YZr3N4 [Pm-3m] by r²SCAN → formation energy from the elements -1.91 eV/atom
La2SbH3 [No. 164] by r²SCAN → formation energy from the elements -0.94 eV/atom
CoSc7Cl12 [No. 148] by r²SCAN → formation energy from the elements -2.08 eV/atom
Ba5Ac2Nb16O40 [No. 6] by r²SCAN → formation energy from the elements -3.01 eV/atom
CsBiCdCl6 [No. 149] by r²SCAN+rVV10 → formation energy from the elements -1.56 eV/atom
K2InAlF8 [No. 1] by r²SCAN → formation energy from the elements -3.28 eV/atom
ZnNiO2 [No. 166] by r²SCAN+U → formation energy from the elements -1.41 eV/atom
Li10Hf2MoN8 [P21/m] by HSE → formation energy from the elements -0.95 eV/atom
NbNBr2 [No. 11] by r²SCAN+D4 → formation energy from the elements -1.05 eV/atom
CsTaS3 [No. 194] by r²SCAN → formation energy from the elements -1.33 eV/atom
BeZnSi [No. 216] by r²SCAN → formation energy from the elements 0.24 eV/atom
Si7PH7 [No. 1] by r²SCAN+rVV10 → formation energy from the elements 0.02 eV/atom
AgGe2SbTe4 [No. 160] by r²SCAN+rVV10 → formation energy from the elements -0.06 eV/atom
CoP2 (cobalt diphosphide) [No. 14] by GGA-PBEsol → formation energy from the elements -0.68 eV/atom
CsAuSi [No. 71] by r²SCAN → formation energy from the elements -0.25 eV/atom
TlPt2S3 [No. 186] by r²SCAN+rVV10 → formation energy from the elements -0.52 eV/atom